Calculated properties

[TPSS] Sc5Ag4In (space group P4/mmm, #123), +2.25% (001) biaxial strain, out-of-plane dimension fixed: density of states within about 0.2 eV of the Fermi energy = 0.910 states/eV per atom
[DFT (PBEsol)] CuIn2Bi (space group R3m): density of states within about 0.2 eV of the Fermi energy = 0.439 states/eV per atom, ⟨vF⟩ = 9.147 10⁵ m/s
[WC] Fe4PtNi (space group Cmmm, #65), under biaxial strain of +1.6% in the (001) plane: density of states within about 0.2 eV of the Fermi energy = 0.984 states/eV per atom, spin polarisation in the vicinity of the Fermi level = -4.88 %, max. atomic spin moment ms = 2.579 μ_B
[optPBE-vdW] Lu3ScHfN4 (space group Cm, #8), strained +4.5% in shear between [010] and [100]: density of states within about 0.2 eV of the Fermi energy = 0.319 states/eV per atom